[r2SCAN] Hf2GeSiO8 (I-4), +1% biaxial strain in the (001) plane: lattice strain Δd/d_0 of the (001) planes = -0.823 %
[r2SCAN] RhPt2Cu4Ni (I4/mmm), -1.5% biaxial strain in the (001) plane: lattice strain Δd/d_0 of the (001) planes = 2.349 %
[r2SCAN] Ag2Bi2O4Se2Zr (No. 139), +0.75% biaxial strain parallel to (001): lattice strain Δd/d_0 of the (001) planes = -0.588 %
[HSE06] Pb4MnSe2Te3 (I4mm), -2.4% biaxial strain in the (001) plane (remark: not the ground state): lattice strain Δd/d_0 of the (001) planes = 0.390 %
[r2SCAN] AuBaSn3 (No. 107), -3% biaxial strain parallel to (001): lattice strain Δd/d_0 of the (001) planes = 3.042 %
[PBEsol] anatase O2Ti (No. 141), -3% biaxial strain parallel to (001): lattice strain Δd/d_0 of the (001) planes = 5.104 %
[r2SCAN] Ti2Cu3 (P4/nmm), +1.2% biaxial strain in the (001) plane: lattice strain Δd/d_0 of the (001) planes = -1.104 %
[HSE06] ordered Cs0.5Na0.5Br (No. 129), -0.75% biaxial strain parallel to (001): lattice strain Δd/d_0 of the (001) planes = 0.289 %
[PBEsol] ordered HfIrCoGa0.5Al0.5 (No. 115), -0.8% biaxial strain parallel to (001): lattice strain Δd/d_0 of the (001) planes = 1.051 %
[PBEsol] VCo6Ge (P4/mmm), -0.5% biaxial strain in the (001) plane: lattice strain Δd/d_0 of the (001) planes = 0.703 %
[r2SCAN] Co4Ge2LaSc3Si2 (No. 107), -1% biaxial strain parallel to (001): lattice strain Δd/d_0 of the (001) planes = 1.298 %
[r2SCAN] Ag3Au4Pd (No. 139), +1.2% biaxial strain parallel to (001): lattice strain Δd/d_0 of the (001) planes = -1.897 %